Computed values

[r2SCAN] In4BAsSb4 (R-3m): V/N = 25 Å^3/atom